BeNaSb (space group P6₃/mmc, No. 194); G0W0@r²SCAN (with r²SCAN's spin-orbit coupling added); computed min. direct gap (G0W0, incl. SOC): 2.39 eV; computed energy difference between the lowest direct and fundamental quasiparticle gaps (G₀W₀ including spin–orbit coupling): 0.75 eV